Task: estimate the r²SCAN result for a (11-20)-oriented surface of PbGeTeO6 (P312, no. 149) (10.2 Å thick layer).
Answer: VBM depth below vacuum 7.46 eV

Task: estimate the PBEsol+D3(BJ) result for a (11-20) film of LiSn3BiTe5 (thickness t ≈ 9 Å (ordered-cell indices), Pb substitution at the outermost Sn sites).
Answer: VBM depth below vacuum 4.23 eV